La2Ir3GaGe4 (space group P-4m2, tetragonal); r2SCAN; Ga quadrupolar coupling constant C_Q (absolute value) 23.7 MHz; Ga NQR frequency ν_NQR (highest line) 11.9 MHz